Simulation summary

When the gas-phase dissociative ionization e⁻ + SiMe2(SiH3) → SiMe(SiH3)⁺ + CH3 + 2 e⁻ is calculated with B2GP-PLYP-D3(BJ)//ωB97X-D3(BJ) (remark: not checked against measurements), the minimum energy thermochemically required for the reaction at 0 K is 10.40 eV.
We ran r2SCAN on an O atom (bonded to 4 In at 2.10 to 2.38 Å) in amorphous In-Ga-Zn oxide (In:Ga:Zn = 2:1:1) (defect-free, quenched sample 1) (remark: such values missed their lab check; a learned potential made the glass; the sign means little, as η is near 1) and found that its nuclear quadrupole coupling constant C_Q of ¹⁷O is -1.46 MHz and its electric-field-gradient (EFG) asymmetry η is 0.95.
We ran r²SCAN-D4//ωB97X-D3(BJ) on cleavage of the MoF$_{5}$–CF$_{3}$ bond in gas-phase Mo(CF$_{3}$)F$_{5}$ (remark: not checked against measurements) and found that its dissociation energy at 0 K is 1.17 eV.
When the process TaCl$_{2}$Br$_{3}$(g) + e⁻ → TaCl$_{2}$Br$_{2}$(g) + Br⁺(g) + 2e⁻ is calculated with r²SCAN-D4//ωB97X-D3(BJ) (remark: not checked against measurements), the minimum energy thermochemically required for the reaction at 0 K is 14.87 eV.
When the gas-phase dissociative electron attachment e⁻ + InMe(OH)2 → InMe(OH)⁻ + OH is calculated with r²SCAN-D4//ωB97X-D3(BJ) (remark: not checked against measurements), the minimum energy thermochemically required for the reaction at 0 K is 2.03 eV.
We ran ωB97X-D3(BJ) on gaseous Si(NC4H8) (name: (pyrrolidino)silicon) and found that its q$_{Hirshfeld}$(Si) is 0.04 e, its Hirshfeld charge on the pyrrolidino ligand is -0.04 e, its Hirshfeld spin population on the Si atom is 0.88 and its Hirshfeld spin population on the pyrrolidino ligand is 0.12.
When the reaction CH$_{2}$CC* + O* → CHCC* + OH* on the Mo(321) surface is calculated with rev-vdW-DF2 (remark: not checked against measurements), the energy of reaction with all species adsorbed separately is 0.22 eV.
We ran ωB97X-D3(BJ) on gaseous Hf(tBu)Cl3⁺ (doublet, cation of: (tert-butyl)trichlorohafnium) and found that its highest Hirshfeld spin population among the chlorine atoms is 0.03.